Simulation summary

According to r2SCAN, diffusion of As along the fcc Cu Σ5 (210)[001] symmetric tilt GB (remark: this method missed its lab check) has an activation energy for migration of the As–vacancy pair on Cu sites along [001] of 0.56 eV, an arsenic interstitial or interstitialcy migration barrier in the [001] direction of 0.65 eV and an arsenic interstitial or interstitialcy migration barrier in the [1-20] direction of 1.00 eV.